First-principles data

crystal & space group & method & remark & formation energy [eV per atom] \\
\hline
palladium silver gallium fluoride PdAg2GaF6 & P-1 & HSE06 & doubtful: it includes the strain energy of another functional's geometry & -1.65 \\
chromium cobalt telluride Cr3CoTe8 & C2/m & r2SCAN+rVV10 & - & -0.29 \\
intermetallic MnPdCo3Ni3 & Pm & r2SCAN & - & -0.02 \\
Pd2Ni2AgIn5 & P3m1 & r2SCAN & - & -0.29 \\
SnPbSeTe & I-4m2 & PBEsol & - & -0.38 \\
potassium rubidium tin iodide KRbSnI6 & Pc & rSCAN & doubtful: it includes the strain energy of another functional's geometry & -1.15 \\
MoReS4 & Cm & r2SCAN+D3(BJ) & - & -0.79 \\
strontium magnesium zinc oxide SrMgZn3O5 & Cm & r2SCAN & - & -2.06 \\
yttrium nickel silicide Y2NiSi2 & C2/m & HSE06 & doubtful: it includes the strain energy of another functional's geometry & -0.90 \\
ruthenium cobalt silicide RuCo4Si5 & P4/mmm & r2SCAN & - & -0.34 \\
NiAs-type IrSb & - & PET-MAD-S 1.6 (machine-learned potential) & - & -0.23 \\
intermetallic Ta16AlGa & C2/m & r2SCAN & doubtful: it includes the strain energy of another functional's geometry & -0.05 \\
intermetallic RhCo4 & I4/mmm & BEEF-vdW & doubtful: it includes the strain energy of another functional's geometry & 0.07 \\
tantalum niobium molybdenum carbide Ta2Nb4MoC7 & R-3m & r2SCAN+D3(BJ) & doubtful: it includes the strain energy of another functional's geometry & -0.61 \\
Au2Zn3 & Fdd2 & PBEsol & - & -0.18 \\
SnSiGe2 & Imm2 & r2SCAN+rVV10 & doubtful: it includes the strain energy of another functional's geometry & 0.08 \\
Cs2Sn2Bi2I3Br9 & P1 & r2SCAN & doubtful: it includes the strain energy of another functional's geometry & -1.17 \\
Cs4Rb4ZnHgBi4 & C2/m & r2SCAN & - & -0.51 \\
molybdenum vanadium telluride MoVTe4 & Cm & vdW-DF2 & doubtful: it includes the strain energy of another functional's geometry & 0.03 \\
Ge6TeSe5 & Cm & PBEsol & - & -0.22 \\
Ag8CuSn2 & C2/m & SG4 & doubtful: it includes the strain energy of another functional's geometry & -0.03 \\
intermetallic ScTiCo2 & Fm-3m & optPBE-vdW & doubtful: it includes the strain energy of another functional's geometry & -0.39 \\
BaSrSbI & R3m & SevenNet-0 (machine-learned potential) & - & -1.42 \\
SrBe2PAs & I4mm & r2SCAN & - & -0.78 \\